Calculated properties

crystal & space group & method & result \\
\hline
Ni$_{14}$RhPt & No. 38 & r2SCAN with spin–orbit coupling & orbital moments (spins along a, Rh) 0.049 μB; orbital moments (spins along c, Rh) 0.038 μB \\
MnPtZn$_{2}$ & No. 59 & r2SCAN with spin–orbit coupling & orbital moments (spins along [0 2 −1], Mn) 0.022 μB; orbital moments (spins along [0 2 −1], Pt) 0.029 μB; orbital moments (spins along a, Mn) 0.023 μB; orbital moments (spins along a, Pt) 0.022 μB \\
TiCoRuSn & No. 216 & r2SCAN with spin–orbit coupling & orbital moments (spins along c, Ru) 0.008 μB; orbital moments (spins along a, Ru) 0.007 μB \\
Fe2NiPt3 & P4/mmm & r2SCAN with spin–orbit coupling & orbital moments (spins along c, Fe) 0.073 μB; orbital moments (spins along a, Fe) 0.071 μB; orbital moments (spins along a, Ni) 0.056 μB \\